First-principles data

Q: What does r2SCAN+rVV10 give for Au1 Bi3 Pd4 Sr2 [No. 115]?
A: The CIELAB lightness is 77, the CIE 1976 a* coordinate is 0.00, the CIELAB b* (+ yellow, − blue) is 11 and the metric chroma C*_ab is 11.